Calculated properties

YLuSe2F2 in R-3m / PBEsol (remark: doubtful: it includes the strain energy of another functional's geometry) / E_f -2.9 eV per atom
HfZr2TiSi4 in Pm, Nb substituting for Zr (site 1 of 2), 12.5% Nb / PBEsol / mean density of states in a window of roughly ±0.4 eV centred on EF 0.355 states/eV per atom
Br2I2InLi in P2/m, #10, atomically thin sheet, 2 layers / PBE+D3 / ionization energy 6.7 eV
Ge3N8Zr3 in R-3m, #166 / WC / computed largest gap near EF 1.140 eV / computed ε(lowest unoccupied) − ε(highest occupied) 1.140 eV
SiSn in Ama2, neutral Sn vacancy (next to 2 Si and 2 Sn), 48-atom cell, Sn-rich / r2SCAN / formation enthalpy 0.4 eV
Ga3In2N6Sc in Cm, #8 / PBE / B0 145 GPa
LiBiO3 in R-3c / PBEsol / cell volume per atom 12 Å³ per atom
Al3InO6 in Cm, #8, N_O (site 4 of 6), 8.33% N / mBJ / net spin magnetisation per cell 1 μ_B / largest on-site spin moment 0.551 μ_B